Computed values

digallium triselenide (C2/m), free-standing 2D crystal, 2-layer / r2SCAN+D3(BJ) / E$_{vac}$ − E$_{VBM}$: 5.5 eV
copper(II) tantalate (P-1), (100)-oriented surface, thickness t = 7.3 Å / r2SCAN+rVV10 (remark: not the ground state) / E$_{vac}$ − E$_{VBM}$: 6.4 eV
Ca2 Ge1 Si1 Zn2 (P-6m2), (11-20)-oriented surface, thickness t = 8.4 Å / r2SCAN+D3(BJ) / E$_{vac}$ − E$_{VBM}$: 3.7 eV
magnesium nickel oxide Mg$_2$NiO$_3$ (P-3m1), (11-20)-oriented surface, thickness t = 8.9 Å / HISS / E$_{vac}$ − E$_{VBM}$: 5.7 eV